{"compound": "AlAuO7V2", "space_group": "C2, #5", "system": "Mo replacing vanadium (Mo(V)), site fraction 1/6", "method": "DFT (PBEsol)", "ΔE_sub [eV]": 2.2}
{"compound": "W2MoSi4Ge2", "space_group": "C2", "system": "(001) surface, 13.4 Å film", "method": "PET-OMat-S (machine-learned potential)", "surface energy σ [J/m²]": 1.2}
{"compound": "monoclinic CsH2O4P", "space_group": "P21/m, #11", "method": "HSE06@PBE", "calculated band gap Eg [eV]": 6.8}
{"compound": "Li3NaSe4Ti", "space_group": "P-43m, #215", "method": "DFT (PBE)", "volume per atom [Å^3/atom]": 27}
{"compound": "CMg2OSr", "system": "film, in (11-20) orientation,, approximately 8 Å thick, indexed in the ordered unit cell, with Ca on the outermost Sr sites", "method": "HSE06 hybrid DFT", "remark": "doubtful: the step to a band edge, which was taken from another method's bands, may not hold here", "electron affinity (EA) [eV]": 3.1}
{"compound": "orthorhombic LaInO3", "space_group": "Pnma", "system": "(001) surface, 11.5 Å film", "method": "DFT (PBE)", "calculated band gap Eg [eV]": 2.1}
{"compound": "CdSe3Te2Zn4(11-20) slab", "space_group": "R3m, #160", "system": "8.3 Å thick film", "method": "DFT (PBEsol)", "mean nearest-neighbour distance [Å]": 2.480, "slab thickness d between the centres of the outermost atoms [Å]": 7.600, "shortest interatomic distance d_min [Å]": 2.385}
{"compound": "Li4NbO12Ta3", "space_group": "R3, #146", "method": "DFT (PBEsol)", "remark": "doubtful", "hole conductivity effective mass (directional harmonic mean) [m₀]": 3.856}